DFT-r2SCAN predicts that As3 Co2 Fe1 (Pnma, orthorhombic) has a volume of 13.4 Å³/atom.